{"compound": "LuZrGe", "space_group": "P4/nmm", "method": "PBEsol", "cell volume per atom [Å³/atom]": 21.4}
{"compound": "ilmenite-type ZnTiO3", "space_group": "R-3", "system": "+2.25% uniaxial strain along [0001]", "method": "PBEsol", "cell volume per atom [Å³/atom]": 10.3}